With HSE06 hybrid DFT, we obtain for interstitial copper in cuprous aluminum tetrabromide (CuAlBr4) (space group P-42c) a transition level ε(+1/-1) measured from the VBM of 2.82 eV and a transition level ε(+1/-1) measured down from the CBM of 1.16 eV.
Calculations on Ge on As's site in Ti2Ir2BiAs (space group Pm) (site 1a at 0.99 0 0.51) with HSE06 hybrid DFT yield a transition level ε(0/-1) measured from the VBM of 0.01 eV and a transition level ε(0/-1) measured down from the CBM of 1.23 eV.
With r2SCAN with HSE06 band edges, we obtain for interstitial oxygen in Sr2CoTaO6 (space group Fm-3m) (remark: further charges may be stable) a transition level ε(0/-1) measured from the VBM of 2.99 eV, a transition level ε(0/-1) measured down from the CBM of 0.99 eV, a transition level ε(-1/-2) measured from the VBM of 3.21 eV and a transition level ε(-1/-2) measured down from the CBM of 0.77 eV.
With DD-RSH-CAM, we obtain for Mn on Li's site in LiBO2 (space group I-42d) a transition level ε(-3/-4) measured from the VBM of 11.46 eV and a transition level ε(-3/-4) measured down from the CBM of 0.24 eV.